Calculated properties

According to r²SCAN+rVV10, Ir4 supported on trimethylsilylated α-cristobalite SiO2(101) with OSiMe3 and OH surface densities of 2.4 and 2.4 nm⁻², respectively (remark: this method missed its lab check; reactions weren't searched for, so a lower one may exist) has a ΔE (surface-bond-breaking vs lowest-energy intact configuration) of -1.35 eV.